First-principles data

α-cristobalite SiO2(101) surface with 4.9 Cl atoms per nm², surface Si atom (bonded to 3 O, and to C of the adsorbate; 2.3 Å below the adsorbate-free surface's top heavy atom) beside reacted AlMe3 (split into C2H6AlCl (with Cl from the slab, with no bond to the surface) and CH3 (on Si)), adsorbed at an areal density of 0.61/nm²; r²SCAN+rVV10 (remark: other products may be lower); shortest Si–O bond length 1.63 angstrom; longest Si–O bond length 1.64 angstrom; Si(surface)-C(adsorbate) bond distance 1.83 angstrom